BCl$_3$ on fluorinated m-HfO$_2$(001) (7.6 bridging F/nm²), molecular adsorbate, areal density 0.95 nm⁻²
functional: r2SCAN+rVV10
remark: not checked against measurements; partly dissociated, with a bond stretched by over 18%; one of several forms of this termination; the surface is metastable, as it has a lower form
adsorption energy (negative if bound): -1.46 eV

non-crystalline In–Ga–Zn oxide with [In]:[Ga]:[Zn] = 5:1:3, O atom (bonded to 2 In and 2 Zn; 3.40 Å from the defect) at an O vacancy (charge +2; the missing O was bonded to 2 In, 1 Ga and 1 Zn; nearest metals In at 2.3 Å, In at 2.3 Å, Zn at 2.5 Å, Ga at 2.9 Å and In at 3.3 Å)
functional: DFT-r2SCAN
remark: such values missed their lab check; a learned potential made the glass; the structure isn't a minimum in HSE06; includes a lasting rearrangement of the glass
quadrupole coupling C_Q of ¹⁷O: 3.38 MHz
field-gradient asymmetry η: 0.59

the reaction SiClF3* → SiClF2* + F* on Si-terminated tetragonal MoSi2(112)
functional: harmonic transition-state theory on RPBE//rev-vdW-DF2
remark: only an estimate, as no saddle converged
log10 of the backward rate constant in s⁻¹ (300 °C, per site at unit coverages): -5.4
log10 of the reaction probability per collision from the gas (300 °C): -14.2

amorphous oxide of Ga and Zn in the atomic ratio 1:1, O atom (bonded to 2 Ga and 1 Zn at 1.88 to 1.96 Å), pristine structure from quench run 1
functional: DFT-r2SCAN
remark: such values missed their lab check; a learned potential made the glass
quadrupole coupling C_Q of ¹⁷O: 4.23 MHz
field-gradient asymmetry η: 0.35

bare monoclinic WO3(001), ordered monolayer of the thiol C11H24S (R-SH → RS* + H*, R = undecyl, H* on a surface anion), 1.84 molecules per nm², 1 per cell
functional: r2SCAN+rVV10 on rev-vdW-DF2 geometries
remark: not checked against measurements; protons moved, so the layer isn't quite the equation's product
reaction energy per molecule (from the uncoated surface and the gas, negative if favourable): -1.75 eV

C-type Y$_2$O$_3$, Si interstitial (Si$_\text{i}$)
functional: DD-RSH-CAM
remark: a lower state may be missing; the host's gap may be too wide; this method missed its lab check
transition level above valence band (+2/0): 5.29 eV
transition level below conduction band (+2/0): 1.79 eV
transition level above valence band (0/-2): 6.00 eV
transition level below conduction band (0/-2): 1.08 eV

gas-phase ion-pair formation e⁻ + W(NtBu)2(NMe2)2 → W(NtBu)(NMe2)2⁺ + NtBu⁻ + e⁻
functional: r2SCAN-D4//ωB97X-D3(BJ)
remark: not checked against measurements
thermochemical threshold energy at 0 K: 10.57 eV

decomposition step of surface-bound cyclic C(CHCH$_2$)CHCHCHCHCH to cyclic C(CHCH)CHCHCHCHCH plus adsorbed H on Ru(10$\bar{1}$5)
functional: r2SCAN+rVV10//rev-vdW-DF2
remark: not checked against measurements
reaction energy (each species adsorbed separately): -0.20 eV

bare alpha-Al$_2$O$_3$ (0001), surface O atom (bonded to 3 Al, and to Hf of the adsorbate; 0.2 Å below the adsorbate-free surface's top heavy atom; one of 2 alike) beside the adsorbed product of the step HfCl4 → HfCl3* + Cl*, adsorption density 0.73 nm⁻²
functional: r2SCAN+rVV10
remark: the product may have lower forms
shortest bond length O-Al: 1.78 Å
longest bond length O-Al: 2.03 Å
bond length O-Hf (to the adsorbate): 2.09 Å

β-SiC, H interstitial complexed with a H interstitial (H$_\text{i}$–H$_\text{i}$), lowest-energy configuration for each charge state
functional: DFT-HSE06
remark: the pair may not be bound; not checked against measurements
relaxation volume (charge +2, Fermi level at the valence band top): 4.4 Å³
relaxation volume (charge +2, Fermi level at the conduction band bottom): 3.6 Å³
slope of the formation energy with tensile biaxial strain in the (001) plane (charge +2, Fermi level at the valence band top): -85 meV/%
slope of the formation energy with tensile strain under uniaxial stress along [110] (charge +2, Fermi level at the valence band top, minimum over orientations): -84 meV/%
slope of the formation energy with tensile strain under uniaxial stress along [110] (charge +2, Fermi level at the valence band top, maximum over orientations): -6 meV/%

H_i in a-In-Zn-O (In:Zn = 5:1), 174-atom supercell, sample 5, E$_F$ at the CBM, referenced to ½H$_2$
functional: HSE06 (relaxed in HSE06)
remark: a learned potential made the glass; the activation energy is too high, to judge by measurements
lowest formation energy plus long-range migration barrier (charge +1): -0.22 eV

dissociative electron attachment to gas-phase MoO$_2$Cl(NH$_2$) producing MoO$_2$Cl⁻ and NH$_2$
functional: CCSD(T)//ωB97X-D3(BJ)
remark: not checked against measurements; some of this molecule's thresholds have a large triples correction; a ground state's spin is unsure
thermochemical threshold energy at 0 K: 1.52 eV

0.25 ML O(fcc)/Ir(111)-(2×2), N atom (bonded to 2 H and C, and to Ir of the surface) of intact adsorbed aniline, adsorption density 0.98 nm⁻²
functional: RPBE ΔSCF on r2SCAN+rVV10 geometries
remark: not checked against measurements; a bond of the surface opens
core-level N 1s binding-energy shift (relative to N bonded to 2 H and C in gaseous aniline, after adding the adsorbate-free surface's work function): 0.60 eV

orthorhombic HfO$_2$ (Pca21, No. 29) with 6.25% of its cations replaced by Al, one (001) cation plane being filled before the adjacent one is started, and 1.56% of its O sites left vacant to balance the charge, σ = 0, Hf$_{30}$Al$_2$O$_{63}$ simulation cell, monodomain, direction 1 = longest axis, direction 3 = +P defined from the fluorite structure
functional: r2SCAN+rVV10
remark: not checked against measurements
piezoelectric constant e33: -1.42 C/m²
piezoelectric constant e31: -1.95 C/m²
piezoelectric constant e32: -1.37 C/m²
piezoelectric constant e15: -0.32 C/m²
piezoelectric constant e24: 0.57 C/m²

clean Co(0001), reaction SiMe2(NMe2)2 → C6H17N2Si* + H* (by C-H scission; SiMe2(NMe2)2 = bis(dimethylamino)dimethylsilane), 0.84 nm² slab cell, gas phase at 10 Pa
functional: transition-state theory on optB88-vdW//r2SCAN+rVV10
remark: r2SCAN+rVV10 missed its lab check on sticking probabilities; crowded by its periodic images
Arrhenius activation energy of the reaction from the adsorbed state (250 °C): 0.57 eV
log10 of the rate constant of the reaction from the adsorbed state in s⁻¹ (250 °C): 6.9
log10 of the reverse rate constant in s⁻¹ (250 °C): 6.0
log10 of the reaction probability per collision (250 °C): -2.3

clean Mo(110), Cl atom (in Cl3Mo; bonded to Mo, and to 2 Mo of the surface) of the adsorbed product of the step MoCl4* → MoCl3* + Cl* (earlier: MoCl5 dissociates at its bond to Cl), adsorption density 0.89 nm⁻²
functional: r2SCAN+rVV10
remark: the product may have lower forms
bond length Cl-Mo: 2.58 Å
shortest bond length Cl-Mo (to the surface): 2.59 Å
longest bond length Cl-Mo (to the surface): 2.64 Å
height above the adsorbate-free surface's top heavy atom: 2.3 Å

HfZrO$_4$ (space group Pc), O vacancy defect complexed with a Si dopant on a Hf site (Vac$_\text{O}$–Si$_\text{Hf}$), ordered alloy, lowest-energy configuration for each charge state
functional: DFT-HSE06
remark: not checked against measurements
lowest principal value of the elastic dipole (positive if it expands the crystal) (charge +2, Fermi level at the valence band top): -11.4 eV
middle principal value of the elastic dipole (positive if it expands the crystal) (charge +2, Fermi level at the valence band top): -4.6 eV
highest principal value of the elastic dipole (positive if it expands the crystal) (charge +2, Fermi level at the valence band top): 3.4 eV

organosilicate glass (SiCOH) with one methyl group to three Si (modelled as Si30C10O55H30), one Xe atom
functional: r2SCAN+rVV10
remark: not checked against measurements; the glass is a bond-switching model; in some cells the top is approximate, as no saddle converged
barrier to permeation (highest point of the easiest path through the glass, relative to the free gas, median over 5 cells): 0.88 eV
barrier to permeation with zero-point energy (highest point of the easiest path through the glass, relative to the free gas, median over 5 cells): 0.89 eV
barrier to diffusion (highest point of the easiest path through the glass, relative to the lowest site, median over 5 cells): 1.28 eV
barrier to diffusion with zero-point energy (highest point of the easiest path through the glass, relative to the lowest site, median over 5 cells): 1.29 eV

Ag_5 adsorbed on F-for-N substituted TiN(111) (the next N layer fully replaced by F), lowest-energy isomer identified, without surface reaction
functional: RPBE
remark: the same calculation in r2SCAN+rVV10 missed its lab check; a larger cell may hold a lower, longer shape; the program warned about an electronic state; an idealized termination
binding energy per atom against isolated adatoms (positive if bound): 1.06 eV
energy to detach one atom as an isolated adatom: 1.40 eV
energy per atom relative to the bulk metal: 0.94 eV
binding energy per atom against free atoms (positive if bound): 1.08 eV
energy to split into adsorbed clusters of 3 and 2 atoms: 1.37 eV

rs-GaN with 4.17 cation% Ca and 4.17 cation% Zr, fully relaxed, single Ga$_{44}$Ca$_2$Zr$_2$N$_{48}$ SQS
functional: DFT-PBEsol
remark: not checked against measurements
lattice constant a: 4.270 Å

Ge (space group Fd$\bar{3}$m), B substituting for Ge at an extrinsic stacking fault (ESF) on (111), in the q = -1 charge state
functional: r2SCAN (VASP)
Bader charge of B (on the site nearest the fault plane): -0.3 e
shortest B-Ge distance (on the site nearest the fault plane): 2.155 Å
displacement of B off its site (on the site nearest the fault plane): 0.00 Å
Bader charge of B (far from the fault): -0.3 e
shortest B-Ge distance (far from the fault): 2.156 Å
displacement of B off its site (far from the fault): 0.00 Å

wurtzite AlN (space group P63mc), P on Al's site, charge -2, P relaxed off the site, no free-carrier scattering, averaged over directions
functional: r2SCAN + T-matrix and Boltzmann transport
remark: this method missed its lab check on dopants that give free carriers; the defect's scattering is probably a little low
lattice thermal conductivity at 300 K (1e17 defects/cm³): 342 W/(m K)
lattice thermal conductivity at 300 K (1e18 defects/cm³): 325 W/(m K)
lattice thermal conductivity at 300 K (1e19 defects/cm³): 241 W/(m K)
lattice thermal conductivity at 300 K (1e20 defects/cm³): 97.0 W/(m K)

gaseous PdOCl⁻, triplet, anion of: chlorooxopalladium
functional: ωB97M-V//ωB97X-D3(BJ)
remark: the singlet is spin-contaminated, so the true gap is probably about twice this
electronic energy of the singlet relative to the triplet: 0.32 eV

surface reaction MoO(NH)(OH)Cl$_2$(ads) → MoO(OH)Cl$_2$(ads) + NH(ads) on Mo/N-terminated β-Mo$_2$N(001)
functional: harmonic transition-state theory on RPBE//rev-vdW-DF2
remark: a lower path, on which other bonds change too, may exist; a much lower path may exist
log10 of the forward rate constant in s⁻¹ (200 °C): -3.7
log10 of the forward rate constant in s⁻¹ (300 °C): -0.6
log10 of the forward rate constant in s⁻¹ (400 °C): 1.6
log10 of the backward rate constant in s⁻¹ (300 °C, per site at unit coverages): -4.5